First-principles data

| formula | system | method | remark | Bader charge q_mol of the molecule [e] | fraction of the free-molecule spin retained on the molecule | intramolecular bond distance [Å] | Δr_max of the host atoms [Å] | strain energy stored in the glass [eV] |
|---|---|---|---|---|---|---|---|---|
| porous organosilicate glass (SiCOH) with two methyl groups to three Si (modelled as Si27C18O45H54) | one triplet O2 molecule, at one cell's bottleneck, centred 2.66 Å from the nearest atom of the undisturbed glass, closest contact O to H 2.69 Å, at the transition state | r²SCAN+rVV10 | the glass is a bond-switching model; the search can miss sites where the gas takes an electron or reacts; the top is approximate, as no saddle converged | -0.01 | 1 | 1.224 | 0.19 | 0.00 |
| P-doped silica glass (PSG, atomic P/Si = 1/8, Si32P4O74 supercell) | one triplet O2 molecule, static structure, most stable location in one simulation box, center-to-nearest-atom distance in undisturbed glass: 2.97 Å, shortest O···O contact: 2.89 Å | r²SCAN+rVV10 | the glass is a bond-switching model; the search can miss sites where the gas takes an electron or reacts | -0.01 | 0.99 | 1.225 | 0.24 | 0.00 |